Zn₃CdSe₂STe in Cm, monoclinic / DFT-PBEsol / volume 24 Å³ per atom
PbScIO₆ in P312, trigonal / HISS / volume 15 Å³ per atom